SnCd7 [Fm-3m] (cell parameters taken from Ag7Sn) was studied in r2SCAN+SOC, where its electronic density of states near the Fermi level (within about 0.2 eV) equals 0.284 states/eV per atom.
Within rVV10, AuTiCl6 [P-1] is found to have an electronic density of states near the Fermi level (within about 0.2 eV) of 0.394 states/eV per atom, a DOS spin polarization near EF of 13.28 %, an arithmetic mean of the Voigt and Reuss shear moduli of 13.27 GPa, a VRH Young's modulus of 34.14 GPa, a largest atomic spin magnetic moment of 0.278 μB and a Voigt-Reuss-Hill Poisson ratio ν_VRH of 0.287.